Calculated properties

With r2SCAN+rVV10, we obtain for Hf(NEt2)4 adsorbed on Si(100)-(2×1), with one Cl on each dimer atom (adsorbed as the whole molecule, 0.42 per square nanometre) (remark: the gap nearly closes, so it's sensitive to the cell and method) a deformation energy of the surface of 0.01 eV, a deformation energy of the adsorbate of 0.09 eV, an interaction energy of the deformed adsorbate and surface of -0.81 eV and a nonlocal dispersion term of the adsorption energy of -0.62 eV.
With r2SCAN+rVV10//rev-vdW-DF2, we obtain for the elementary step SiCl₄* → SiCl₃* + Cl* on the Si-terminated (210) surface of HfSi (cell with b < c < a) (remark: the same calculation in rev-vdW-DF2 missed its lab check; the saddle is mainly another motion than the bond's breaking) an activation barrier from the adsorbed reactant of 0.33 eV and an energy of the transition state relative to the gas-phase reactant of -0.35 eV.
With HSE06 on r2SCAN geometries, we obtain for an O atom (bonded to 2 In and 1 Zn; 3.40 Å from the defect) at an O vacancy holding one H (charge +1; as H on metal; the missing O was bonded to 1 In, 1 Ga and 2 Zn; nearest metals Ga at 1.8 Å, Zn at 2.0 Å, In at 2.1 Å, Zn at 2.7 Å and Zn at 3.0 Å) in a-InGaZnO (In:Ga:Zn = 5:1:6) (remark: such values missed their lab check; a learned potential made the glass) a quadrupole coupling C_Q of ¹⁷O of 5.27 MHz.
Calculations on a shorted capacitor of polar (Pca21) Hf0.5Zr0.5O2 (001) between Mo(110) electrodes (8 cation planes thick, ordered alloy, bcc Mo strained to fit the film, abrupt single-domain model, polarization counted from cubic fluorite, with 1/6 O removed for each outermost cation at its top interface, polarized toward the top interface) with PBEsol with a finer k-mesh on r2SCAN+rVV10 geometries (remark: not checked against measurements; includes any change in the interface's reconstruction) yield an energy change from the stoichiometric interface (relative to O2 at 0 K, uncorrected) of 4.01 eV per O removed.
Calculations on an In atom (bonded to 6 O at 2.02 to 2.47 Å) in amorphous ternary oxide containing indium and gallium in a mole ratio of 1 to 1 (quenched structure 1, no defects) with r²SCAN (remark: such values missed their lab check, which had only other elements; a learned potential made the glass) yield a quadrupole coupling C_Q of ¹¹⁵In of -282 MHz and a field-gradient asymmetry η of 0.21.
Calculations on the gas-phase ion-pair dissociation e⁻ + TaCl₅(AsH₃) → TaCl₄(AsH₃)⁺ + Cl⁻ + e⁻ with r2SCAN-D4//ωB97X-D3(BJ) (remark: not checked against measurements) yield a thermochemical threshold energy at 0 K of 6.91 eV.
With harmonic transition-state theory on optB88-vdW//rev-vdW-DF2, we obtain for the reaction Cu(acac)2* + O* → Cu(acac)* + CH3C(O)2CHC(CH3)O* on Cu(111) (acac: acetylacetonate) (remark: the same calculation in rev-vdW-DF2 missed its lab check on barriers; the saddle is only one stage's, and another may be higher; DFT didn't follow the whole path) a log10 of the forward rate constant in s⁻¹ (200 °C, per site at unit coverages) of 1.7, a log10 of the forward rate constant in s⁻¹ (300 °C, per site at unit coverages) of 3.3, a log10 of the forward rate constant in s⁻¹ (400 °C, per site at unit coverages) of 4.3 and a log10 of the backward rate constant in s⁻¹ (300 °C, per site at unit coverages) of 8.1.
With r2SCAN-D4//ωB97X-D3(BJ), we obtain for the gas-phase dissociative ionization e⁻ + CClI2 → CI2 + Cl⁺ + 2 e⁻ (remark: not checked against measurements) a thermochemical threshold energy at 0 K of 16.23 eV.
Calculations on a surface Al atom (bonded to F and 4 O, and to O of the adsorbate; 1.7 Å below the adsorbate-free surface's top heavy atom) beside intact adsorbed H2O on amorphous Al2O3 with 7.2 F per nm² (coverage 0.90 per nm²) with r2SCAN ΔSCF on r2SCAN+rVV10 geometries (remark: its lab check passed, but had no case like this; one small patch, and a learned potential made the glass; the surface is metastable, as it has a lower form; a bond of the surface opens) yield a core-level Al 2p3/2 binding-energy shift (relative to the substrate's own line) of 0.75 eV, an initial-state part of the Al 2p3/2 shift (relative to the substrate's own line) of 0.49 eV and a final-state (screening) part of the Al 2p3/2 shift (relative to the substrate's own line) of 0.26 eV.
With r2SCAN-D4/SMD//B3LYP-D4, we obtain for the aqueous transformation of the reactants HBr and Ga(OH)₂(NHGa(OH)₂(H₂O))(H₂O) into the products Ga(OH)₂(NH₂)(H₂O) and GaBr(OH)₂(H₂O) (solutes in molecular (undissociated) form, 1 M in pure water, implicit solvation only) (remark: checked against only a few measurements) a Gibbs energy of reaction at 25 °C of -80.4 kJ/mol.
With r2SCAN+rVV10, we obtain for N(O) substitutional point defect at the 180° domain wall with (100) wall plane in FE orthorhombic Pca2_1 HfO₂ (with the tetragonal pattern reversed and the polar layers in register, charge -1, defect at (0.25, 0.25, 0.25) of the non-polar parent's cell, 4-fold O site, one defect per 51 Å² of wall, wall moving with oxygen crossing the cation plane) (remark: not checked against measurements; uncorrected for its images' field, which can attract the wall) a barrier for the wall to step through the defect (easier direction) of 0.055 eV, a barrier for the wall to step through the defect (harder direction) of 0.188 eV, a highest overall climb for the wall to pass the defect (easier direction) of 0.254 eV and a highest overall climb for the wall to pass the defect (harder direction) of 0.255 eV.
With r2SCAN-D4//ωB97X-D3(BJ), we obtain for the gas-phase dissociative ionization e⁻ + AlH(SiMe3) → Al(SiMe3) + H⁺ + 2 e⁻ (remark: not checked against measurements) a thermochemical threshold energy at 0 K of 16.19 eV.
Calculations on gaseous Sc(SiMe3)Cl2 (name: dichloro(trimethylsilyl)scandium) with ωB97M-V//ωB97X-D3(BJ) (remark: not checked against measurements) yield a vertical ionization energy of 8.25 eV, an adiabatic ionization energy (the cation is rearranged) of 7.28 eV, a vertical electron affinity of 1.38 eV, an adiabatic electron affinity of 1.75 eV and an anion vertical detachment energy of 2.01 eV.
Calculations on a C atom (in C2F3O2; bonded to 3 F and C) of reacted CF3COOH (split into C2F3O2 (on Mo) and H (on Mo)) on Mo(110)-(2×1) with 0.5 ML of O in threefold hollow sites (areal coverage of 0.89 per square nanometer) with RPBE ΔSCF on r2SCAN+rVV10 geometries (remark: its lab check passed, but had no case like this; other products may be lower) yield a core-level C 1s binding energy (from the Fermi level, calibrated to one measured line) of 291.66 eV.
Calculations on thermal ALD of ruthenium on the (101̄5) surface of ruthenium by sequential exposure to (η4-buta-1,3-diene)(η6-ethylbenzene)ruthenium(0) and H₂ (doses: 10 Pa for 2 s then 100 Pa for 10 s, with 5 s purges, PhEt: ethylbenzene) with a mean-field microkinetic model on optB88-vdW//rev-vdW-DF2 (worse than guessing on published processes) (remark: this model missed its lab check; every site acts as a step edge in the model; the precursor already loosens a ligand as it lands; the model has no sink for the precursor's carbon, so any that stays limits growth; self-limited growth, with solid C favoured) yield a net Ru growth per cycle (200 °C) of 0.99 atoms/nm², a net Ru growth per cycle (300 °C) of 1.1 atoms/nm² and a net Ru growth per cycle (400 °C) of 1.0 atoms/nm².
With ωB97M-V//ωB97X-D3(BJ), we obtain for gaseous NbS (name: niobium monosulfide) (remark: the doublet is spin-contaminated, so the true gap may differ much) an electronic energy of the doublet relative to the quartet of 0.41 eV.
With transition-state theory on r2SCAN+rVV10, we obtain for the reaction [C5H14NSi]* + Mo(NtBu)2(NMe2)2 → NMe2* + [C5H14NSi]Mo(NtBu)2(NMe2)* (Mo(NtBu)2(NMe2)2 = bis(tert-butylimido)bis(dimethylamido)molybdenum) at a full inhibitor layer of (dimethylamino)trimethylsilane (bound by SiMe3(NMe2) → SiC5H14N* + ½ H2; 2.0 per nm²) on bare W(110) (1.48 nm² cell, gas at 10 Pa) (remark: not checked against measurements; with estimated vibrations) a Arrhenius activation energy of the reaction from the adsorbed state (250 °C) of 2.05 eV, a log10 of the prefactor of the reaction from the adsorbed state in s⁻¹ (250 °C) of 9.3, a log10 of the rate constant of the reaction from the adsorbed state in s⁻¹ (250 °C) of -10.5, a log10 of the reverse rate constant in s⁻¹ (250 °C) of -0.6 and a log10 of the forward rate per site in s⁻¹, ignoring the reverse reaction (250 °C) of -20.5.
Calculations on Co (P63/mmc) (under a constant hydrostatic tension of 2 GPa, in tension along [2-1-10], other stresses relaxed, stress and strain counted from the hydrostatic state) with GGA-PBEsol yield a strain enthalpy (at 10% tensile strain) of 58.4 meV/atom.
Calculations on gaseous MoClBr2⁺ (triplet, cation of: dibromochloromolybdenum) with B2GP-PLYP-D3(BJ)//ωB97X-D3(BJ) (remark: the singlet is spin-contaminated, so the true gap is probably about twice this) yield an electronic energy of the singlet relative to the triplet of 0.25 eV.
Calculations on antipolar orthorhombic (Pbca) HfO2 with Bi on 6.25% of the cation sites and compensating vacancies on 1.56% of the O sites (stress-free, one quasi-random Hf30Bi2O63 cell) with HSE06 on r2SCAN+rVV10 geometries (remark: not checked against measurements) yield a calculated band gap (counting any defect levels) of 3.61 eV.
Calculations on adsorbed AlH₂(N(CH₃)₃) on Ni(111) with optB88-vdW//rev-vdW-DF2 (remark: the same calculation in rev-vdW-DF2 missed its lab check) yield a formation energy (against Al(s), CH4(g), NH3(g) and H2(g)) of -0.15 eV.
With GGA-PBEsol, we obtain for polar orthorhombic (Pca21) HfO2 with Y on 3.12% of the cation sites, Sc on 3.12% of the cation sites and compensating vacancies on 1.56% of the O sites (stress-free, one quasi-random Hf30YScO63 cell) a mean static permittivity (at fixed strain) of 22.1, a static permittivity along the long axis a (at fixed strain) of 19.7, a static permittivity along b (at fixed strain) of 23.9 and a static permittivity along the polar axis c (at fixed strain) of 22.6.
With DD-RSH-CAM, we obtain for interstitial C in rutile MgF2 (P42/mnm) (remark: the guest may have taken a host atom's site) a distance from the C atom to its nearest neighbour, Mg (charge -3) of 2.09 Å.
Calculations on an isolated Rh adatom on Rh(111) with in-surface Ir at a concentration of 1/4 ML with transition-state theory on PBEsol (remark: not checked against measurements; the added element's arrangement is assumed) yield a rate per path of hopping in the easiest direction (25 °C) of 130000 s⁻¹, a rate per path of hopping in the easiest direction (100 °C) of 3.6e+06 s⁻¹, a rate per path of hopping in the easiest direction (250 °C) of 1.7e+08 s⁻¹ and a rate per path of hopping in the easiest direction (400 °C) of 1.4e+09 s⁻¹.
Calculations on a surface Ti atom (bonded to 3 O, and to 2 O of the adsorbate; 0.8 Å above the adsorbate-free surface's top heavy atom) beside intact adsorbed O2 on (111)-oriented TiN with O on every N site of the next growth layer and H attached to one of every three such O atoms (areal coverage of 1.08 per square nanometer) with RPBE ΔSCF on r2SCAN+rVV10 geometries (remark: its lab check passed, but had no case like this; an idealized termination; at best metastable, as a reacted form is lower; a bond of the surface opens) yield a core-level Ti 2p3/2 binding-energy shift (relative to the substrate's own line) of 1.17 eV.
Calculations on the aqueous-phase reaction in which H₂O₂ oxidizes the Si-H bond of a SiH(GeH₃)₂-H cluster used to model SiGe (3 additional explicit water molecules, 1 M etchant, stepwise oxidation) with B3LYP-D4/C-PCM (remark: this method missed its lab check) yield a Gibbs energy rise at 25 °C (between the two points that set ωB97M-V's barrier) of 137.9 kJ/mol.
Calculations on the gas-phase dissociative ionization e⁻ + TiCp(OMe) → Ti(OMe)⁺ + Cp + 2 e⁻ with PBE0-D3(BJ)//ωB97X-D3(BJ) (remark: not checked against measurements) yield a thermochemical threshold energy at 0 K of 10.61 eV.
Calculations on wurtzite GaN with Ca on 33.3% of the cation sites and Nb on 16.7% of the cation sites (stress-free, one quasi-random Ga24Ca16Nb8N48 cell) with r2SCAN+rVV10 yield a mean Bader charge of Ga of 1.60 e, a mean Bader charge of Nb of 2.32 e, a mean Bader charge of Ca of 1.45 e and a mean Bader charge of N of -1.67 e.
With HSE06-D3//r2SCAN+rVV10, we obtain for adsorbed B₂H₆ on CH₃-terminated amorphous SiO₂, with 4.1 CH₃ per nm² bonded to surface Si (adsorbed as the whole molecule, 0.69 per square nanometre) (remark: not checked against measurements; one small patch, and a learned potential made the glass) an adsorption energy (negative if bound) of -0.40 eV.
Calculations on cubic GaAs (F4̄3m) (under [111] uniaxial compressive stress) with r²SCAN yield a true compressive stress (at 12% compressive strain) of 17.4 GPa, a true compressive stress (at 14% compressive strain) of 19.5 GPa, a true compressive stress (at 16% compressive strain) of 21.9 GPa and a true compressive stress (at 18% compressive strain) of 23.7 GPa.
With r2SCAN+rVV10, we obtain for P substituting for Al at the coincidence interface of Al-terminated θ-CuAl2(001) with two sheets of graphene (most stable site, one solute atom per 1.08 nm², matched at 3:20 surface cells, rotated by 15°, graphene strained by 3.5% and -0.4%) (remark: an idealized interface, with no sites tried inside the graphene) a shortest P-Cu distance from the solute of 2.36 Å, a shortest P-Al distance from the solute of 2.43 Å, a Bader charge of the P solute of -1.63 e and a Voronoi volume of the P solute of 19.2 Å³.
Calculations on the etch step (*NH)2(*O)Si(OH) + HF(g) → (*NH)(*O)SiF(OH) + *NH2 (HF breaking the Si-N back bond) on amorphous Si₂N₂O with surface concentrations [NH₂] = 1.7 nm⁻², [OH] = 3.4 nm⁻² and [NH] = 3.4 nm⁻² (central Si with r(Si–O) = 1.62, 1.66 Å and r(Si–N) = 1.70, 1.73 Å before reaction, scissile bond 1.73 Å, A_cell = 1.18 nm²) with rev-vdW-DF2//r2SCAN+rVV10 (remark: not checked against measurements; its edge-sharing tetrahedra may be unusually reactive; one patch of a glass that a learned potential made; one site of one small amorphous model; the surface is metastable, as it has a lower form) yield a reaction energy (from the separated reactants to the product) of -0.88 eV.